With r²SCAN, we obtain for Tc₇Ge [P-6m2, no. 187] an average volume per atom of 14.2 A^3/atom.

Calculations on PdPtBi₂ [P-3m1, no. 164] with phonons alone in r2SCAN, at 300 K yield a mean free path of conduction electrons at room temperature with the r2SCAN meta-GGA of 8.4 nm.

With r²SCAN, we obtain for AcRu₃Si₂ [P6/mmm, no. 191] a magnetic moment of 0.00 Bohr magnetons per atom.

With r²SCAN, we obtain for Rb2Sb4O7 [P-1] a theoretical density of 5.00 g cm⁻³, an energy above the convex hull of competing phases of 132 meV per atom and an atomisation energy per atom of 3.86 eV/atom.

With r²SCAN, we obtain for Li₂MgZrS₄ [C2/m, no. 12] an average volume per atom of 17.8 A^3/atom.

Calculations on BiHg2F5 [Amm2] with optB86b-vdW yield an average volume per atom of 17.2 A^3/atom.

When LiAsO3 (C2/c) is measured, the density is 3.66 g/cm³ (single crystal, pycnometry). Calculations on ilmenite-type LiAsO₃ with HSE yield a calculated E_g (direct) of 6.22 eV, a theoretical density of 4.53 g cm⁻³ and an energy above the convex hull of competing phases of -23 meV per atom.

With r²SCAN, we obtain for ScTiReC3 [P-6m2] a theoretical density of 8.24 g cm⁻³, an atomisation energy per atom of 7.06 eV/atom and a Fermi-level density of states of 0.05 per eV per atom.

Calculations on NaZnAs [Pca21] (start: r²SCAN) with G₀W₀@r2SCAN yield a minimum over k of E_c(k) − E_v(k) in r2SCAN-based G0W0 of 1.57 eV and a ΔE_g (direct minus fundamental, G0W0 from r²SCAN) of 0.00 eV.

Calculations on Lu₂Te₄O₁₁ [C2/c, no. 15] with r2SCAN+rVV10 yield a magnetic moment of 0.00 Bohr magnetons per atom.

Calculations on KZn₄SnAs₂ [R-3m, no. 166] with GGA-PBEsol yield a line resistivity at 8 nm linewidth and 300 K (square cross-section) of 44.5 μΩ-cm.

With GGA-PBEsol, we obtain for Ni3ZnN [Pm-3m] a PBEsol (∂P/∂T)_V at room temperature of 6.61 MPa/K.

Calculations on NiCoMn₂O₆ [R3, no. 146] with PET-OMat yield an isochore slope dP/dT at room temperature computed with a machine-learned force field of 3.82 MPa/K.

Calculations on Li₂Nb₄O₁₁ [R3c, no. 161] with r²SCAN yield a magnetic moment of 0.00 Bohr magnetons per atom.

Calculations on Li3IrH2 [P-3m1] with r²SCAN yield an average volume per atom of 9.4 A^3/atom.

Experiment gives ZrNi (Cmcm) a band gap of 0 eV (CrB type, a metal, no gap). Calculations on B33 ZrNi with GGA-PBEsol yield a calculated electronic band gap of 0.00 eV.